Sr₂OI₂ [#72] by r2SCAN+rVV10 -> electron density-of-states effective mass 0.52 m₀, effective density of states in the conduction band at room temperature 9.4e+18 per cm³, energy separation between the two lowest conduction bands 1.17 eV, valence-band hole effective mass 1.4 m₀, mdh* 3.2 m₀, valence-band effective DOS at room temperature 1.4e+20 per cm³